Ta4Mn (space group I4/m), (110) surface, 15.3 Å film / PBEsol / N(E) within ~0.2 eV of EF: 0.880 states/eV per atom